First-principles data

With SG4, we obtain for the Fr₂KYBr₆(110) surface (space group Fm3̄m, #225) (16.5 Å film) a computed minimum direct band gap of 3.988 eV.
With mBEEF, we obtain for InGaAl₃Sb₅ (space group Imm2, #44) a computed minimum direct band gap of 0.953 eV.